DFT results

With HSE06 hybrid DFT, we obtain for O<sub>4</sub>Sn<sub>2</sub>Ti in P4<sub>2</sub>/mbc an E<sub>f</sub> of -2.1 eV per atom.